DFT results

α-cristobalite SiO2(101) with 4.9 single silanols per nm², band of the Si-O stretch of OH bonded to Si (mixed with the bend of OH bonded to Si; motion of the slab's own bonds; 5 modes per cell) at the reacting site before the step O-H* + InMe3 → O-InMe2* + CH4, 1.6 nm² cell | DFT-PBEsol (remark: not checked against measurements) | surface-normal component of the infrared intensity per cell: 300 km/mol